Computed values

amorphous-phase InGaZnO4, O atom (bonded to 2 In and 1 Zn; 2.91 Å from the defect) at an O vacancy (charge 0; the missing O was bonded to 2 In, 1 Ga and 1 Zn; nearest metals In at 1.8 Å, Zn at 1.9 Å, Ga at 2.2 Å, In at 2.7 Å and Zn at 3.2 Å)
functional: r2SCAN
remark: not checked against measurements; a learned potential made the glass; with the core hole its sign may differ
initial-state O 1s binding energy relative to the average for oxygen in the defect-free film: -0.51 eV
O 1s binding energy shift without final-state effects, relative to the same atom in the absence of the defect: 0.13 eV